## CoNiB (cobalt nickel boride) [Fmmm, no. 69], (110) slab, 7.2 Å slab
PBE results
net magnetic moment: 0.35 μB/atom

## TiSnTe4 [P3m1], V substituting for Ti, 1 in 4
LDA results
density of states within about 0.4 eV of the Fermi level: 0.656 states/eV per atom
spin polarisation near the Fermi level: 17.34 %
net spin moment of the cell: 1.77 μB
largest spin moment on one atom: 1.501 μB

## NbVC (niobium vanadium carbide) [P3m1, no. 156], (11-20) slab, 4.5 Å slab
PBEsol results
work function: 3.60 eV

## SrTe (strontium monotelluride), (110)-oriented slab, ~9 Å thick, outermost Sr replaced by Zn
LDA results
electron affinity: 5.62 eV